Simulation summary

When one impact of a neutral 15 eV He atom on clean W(100) surface (incident along the normal, on a line that passes 1.46 Å from W at the top and 1.59 Å from W at the top, slab at 0 K, at the moment of the greatest force on the projectile) is calculated with r2SCAN molecular dynamics (remark: one trajectory, not a mean), the net force on the projectile is 33.8 eV/Å, the distance between the projectile and the nearest W atom is 1.21 Å, the depth z of the projectile (z = 0 at the topmost host atom, z > 0 below) is 0.65 Å and the projectile KE is 1.40 eV.
When one impact of a neutral 25 eV Ar atom on Si(100)-(2×1), with one H on each dimer atom (incident along the normal, on a line that passes 1.92 Å from Si 1.2 Å below the top and 0.14 Å from Si 2.5 Å below the top, slab at 0 K, at the moment of the greatest force on the projectile) is calculated with r2SCAN molecular dynamics (remark: one trajectory, not a mean), the net force on the projectile is 26.5 eV/Å, the distance between the projectile and the nearest Si atom is 1.60 Å and the projectile KE is 5.22 eV.